When Zn3Pd2NiZr3 [P-62m, no. 189] is calculated with r2SCAN, the calculated energy band gap is 0.0 eV. We ran r2SCAN on AlRhNi8La2 [Cmmm, no. 65] and found that its heat of formation is -0.4 eV atom⁻¹.